Calculated properties

Ta(CH₃)₃Cl₂* → Ta(CH₂)(CH₃)₂Cl₂* + H* on the Al-terminated Al₃Ta(110) surface with 7.2 CH₃/nm² preadsorbed, A = 1.4 nm² by harmonic transition-state theory on rev-vdW-DF2 (remark: this method missed its lab check on clean surfaces' barriers; the layer has a lower arrangement that the search missed; a lower path may have been missed; may be too fast, as any rise to the separated fragments isn't counted) => log10(kf/s⁻¹) at 200 °C -5.2, log10(kf/s⁻¹) at 300 °C -2.3, log10(kf/s⁻¹) at 400 °C -0.2, log10 of the probability of reaction per impinging gas molecule at 300 °C, provided the layer does not block it -16.9
gaseous HfCl3(OSiH3), name: trichloro(siloxo)hafnium by binary-encounter-Bethe (BEB) theory on Hartree-Fock orbitals with an ωB97M-V threshold (remark: not checked against measurements) => electron-impact total ionization cross section (TICS) at 12 eV 0.0756 Å², electron-impact total ionization cross section (TICS) at 15 eV 1.61 Å²
α-cristobalite SiO2(101) with 4.9 Si-CH3 per nm², etch step (*O)3Si(CH3) + HF(g) + HF(g) → (*O)3SiF + CH4(g) + HF(g) (HF replacing CH3, with a second HF as the proton's relay), 1.63 nm² cell by HSE06-D3(BJ)//r2SCAN+rVV10 (remark: r2SCAN+rVV10 missed its lab check on barriers) => barrier height ΔE‡ above the adsorbed pre-reaction complex 2.37 eV, barrier height relative to the separated reactants 1.51 eV, activation energy of the reverse reaction starting from the adsorbed products 3.40 eV
cubic yttrium oxide in Ia3̄, cubic, Cu at the Y position, charge +2, spin 1, on the Y site with 6 O at a mean 2.28 Å, about C1 symmetry, nucleus: Y with 6 O at 2.18 to 2.36 Å, 2.27 Å from the atom with the most spin by hybrid DFT (HSE06) (remark: hardly checked against measurements for such a metal; a lower, rearranged state exists; the isotropic part lacks core polarization) => isotropic part of the ⁸⁹Y hyperfine tensor 5.50 MHz, Y-89 axial HFCC b (A∥ = a_iso + 2b) -1.08 MHz
ordered Ga₀.₈₇₅Al₀.₁₂₅As in F4̄3m, cubic, Er at the Al position, ordered alloy, chemical potentials referenced to the elemental phases by rev-vdW-DF2 with HSE06 band edges (remark: the guest's 4f shell is frozen; not checked against measurements) => E_form (EF at midgap) 0.34 eV, stable charge state q at midgap EF 0.00 e
hydroxylated m-ZrO₂(1̄11) with 4.5 bridging OH groups per nm², reaction (O)2Zr(NEtMe)2* + H2O → (O)2Zr(NEtMe)(OH)* + HNEtMe (co-reactant's ligand exchange; following O-H* + Zr(NEtMe)4 → O-Zr(NEtMe)3* + HNEtMe and then O-H* + O-Zr(NEtMe)3* → (O)2Zr(NEtMe)2* + HNEtMe; the grafted Zr is bonded to four O of the surface), surface supercell of 1.33 nm² by ωB97M-V//r2SCAN+rVV10 (remark: not checked against measurements; the reference surface relaxed to a lower form) => ΔE_rxn from the separated reactants to the separated products, at the most favourable site found -0.61 eV
a-InGaZnO₄ (6.9 OH/nm²), band of the antisymmetric C-H stretch of CH3 bonded to C (6 modes per cell) at the reacting site after the step O-H* + Si(OEt)4 → O-Si(OEt)3* + EtOH, simulation cell of 1.2 nm² by r2SCAN+rVV10 (remark: not checked against measurements; one small patch, and a learned potential made the glass; the product may have lower forms) => IIR per cell (E ⊥ surface) 42 km/mol
amorphous oxide with a metal composition of In:Ga:Zn = 2:1:2, In atom (neighbours O at 2.15, 2.18, 2.19, 2.20, 2.22 and 2.41 Å; nearest metal In at 3.09 Å), quenched sample no. 7, free of defects by DFT (r2SCAN) (remark: not checked against measurements; a learned potential made the glass) => initial-state In 1s core-level shift (CLS) from the mean In binding energy in the defect-free film 0.35 eV
substrate-free Hf₀.₅Zr₀.₅O₂ film with a thickness of 8 cation layers, cut parallel to the (011) plane of the polar Pca21 crystal, clean slab, biaxial strain of +1.5%, polar axis along c, alternating Hf/Zr layers by PBEsol on r2SCAN+rVV10 geometries (remark: not checked against measurements; includes the effect of the field from its faces' net charge; it may have no barrier to the lower form; only metastable) => surface excess energy per unit area, averaged over both sides and referenced to the equally strained crystal 1.754 J/m², energy difference ΔE relative to the undeformed monoclinic (P21/c) bulk crystal 602.6 meV per cation
titanium aluminum nitride (TiAlN₂) in I4₁/amd, tetragonal, V_Al–P complex by RPBE on rescaled r2SCAN geometries (remark: not checked against measurements; the small cell strains the interstitial, raising its energy; the lone vacancy reconstructs, with one Ti atom moved from its own site to a site of Al) => common logarithm of the vacancy content per matrix atom that puts half of the P in P–vacancy complexes at 100 °C -47.2, common logarithm of the vacancy content per matrix atom that puts half of the P in P–vacancy complexes at 400 °C -26.4, common logarithm of the vacancy content per matrix atom that puts half of the P in P–vacancy complexes at 800 °C -16.7
hydroxylated (1̄11) face of monoclinic-phase HfO₂ with singly coordinated OH at 2.3 nm⁻² and bridging OH at 2.3 nm⁻², band of the antisymmetric C-H stretch of CH3 bonded to Al and Hf (one mode per cell) at the reacting site after the step O-H* + AlMe3 → O-AlMe2* + CH4, simulation cell of 1.3 nm² by DFT (PBEsol) (remark: such values missed their lab check in r2SCAN+rVV10; the product may have lower forms) => harmonic frequency ω 3044 cm-1
copper (Cu) in Fm3̄m, cubic, Al_Cu–W_Cu defect pair, 108-site supercell, pair separation 3.55 Å, lattice-site separation 3.57 Å, 4 common host neighbors by DFT (r2SCAN) => relaxation volume change ΔV_rel on pairing 0.1 Å³, maximum host-atom displacement 0.06 angstrom, q_Bader(Al) 1.77 e, shortest aluminum-copper distance 2.54 angstrom, Al off-site displacement 0.01 angstrom, q_Bader(W) 0.56 e